Simulation summary

a-InGaZnO4 (cooling rate 3 K/ps), O atom (neighbours In at 2.06 Å (which has 6 O), In at 2.09 Å (5 O), In at 2.13 Å (6 O)), defect-free, melt-quenched sample 4, broadened by 1 eV, energy scale aligned to the experimental peak of ZnO | r2SCAN with a full core hole (remark: such values missed their lab check; a learned potential made the glass) | onset of the O K-edge absorption (where the cross-section reaches 0.25 Mb) 531.24 eV | centroid of the O K-edge absorption (over 528 to 548 eV) 538.38 eV | peak energy of the O K-edge absorption (1st of 3 peaks) 533.0 eV | peak energy of the O K-edge absorption (2nd of 3 peaks) 537.5 eV | peak energy of the O K-edge absorption (3rd of 3 peaks) 541.9 eV